First-principles data

SiCl(CH₃)₃* dissociation into SiCl(CH₃)₂* and CH₃* on Mo(110); RPBE//rev-vdW-DF2 (remark: the path may rise further; only an estimate, as no saddle converged; a reactant or product has no intact minimum; further bonds break past the saddle); E_a,app (from the gas-phase reactant): 0.98 eV